Calculated properties

r2SCAN+U gives spinel Co2SiO4 a computed band gap of 2.61 eV.
r2SCAN+rVV10 predicts that AgAu2TaTe4 in P-42m, no. 111 has an atomic volume of 30.7 Å^3/atom.
r²SCAN gives YAgF4 in Pnma, no. 62 a density ρ of 5.79 g/cm³, an E_compound − E_competing phases of -9 meV per atom and a cohesive energy of 5.12 eV per atom.
r²SCAN gives NbNiSi in Pnma a ΔH_f of -0.76 eV per atom.
r²SCAN predicts that MgB2C2 in Pnnm, no. 58 has an atomic volume of 9.2 Å^3/atom.
HSEsol predicts that Ag20Bi3RuF32 in I-4 (remark: the magnetic order is undecided) has a magnetization M of 0.09 Bohr magnetons per atom.
r²SCAN gives the MgGa2SiP4 (102) surface in I-42m, no. 121 (slab: large) a H adsorption energy with the functional used in this calculation of -0.14 eV.
r2SCAN+rVV10 predicts that Sc3SbTe3 in I4132 has an elongation of the equilibrium crystal shape of 1, a flatness of the Wulff construction of 1, an average surface energy γ_avg of the Wulff particle of 0.61 J m-2, an E_f of a 5 nm nanoparticle of -1.203 eV per atom and a sphericity of the equilibrium crystal shape of 0.92.
r²SCAN gives CaNb2O6 in P21/c, no. 14 a shear elastic modulus of 66 GPa and an elastic modulus (E) of 169 GPa.
r²SCAN gives Th2Ni2In in Cmmm, no. 65 a density ρ of 10.48 g/cm³, an E_compound − E_competing phases of 13 meV per atom, a cohesive energy of 5.23 eV per atom and an electronic density of states at the Fermi level N(E_F) of 0.75 per eV per atom.
HSE06 predicts that N3S4O2F in P21/c has a computed minimum direct band gap of 2.97 eV.
r²SCAN predicts that V3MoC3 in I-43m has a density ρ of 6.64 g/cm³, an E_compound − E_competing phases of 26 meV per atom, a cohesive energy of 6.59 eV per atom and an electronic density of states at the Fermi level N(E_F) of 0.48 per eV per atom.